formula & space group & case & method & remark & residual resistivity in the dilute limit [μΩ cm per at.%] \\
\hline
CaAl2 & Fd-3m & point defect Al_{i} & LAK + defect scattering theory & not checked against measurements; a host atom left its site as it relaxed & 13.1 \\